Simulation summary

HSE06 ΔSCF on r2SCAN+rVV10 geometries gives a surface Hf atom (bonded to 6 O, and to Cl of the adsorbate; 1.3 Å below the adsorbate-free surface's top heavy atom; one of 3 alike) beside the adsorbed product of the step TiCl3* → TiCl2* + Cl* (earlier: TiCl4 dissociates at its bond to Cl) on clean monoclinic HfO2(-111) surface (adsorbate coverage of 0.76 per nm²) (remark: its lab check passed, but had no case like this; its calibration, in a metal, may not carry over; the product may have lower forms; less sure for a transition metal in a compound) a Hf 4f7/2 core-level binding energy (CLBE, from the surface's pre-adsorption vacuum level, aligned to one measured peak) of 21.84 eV.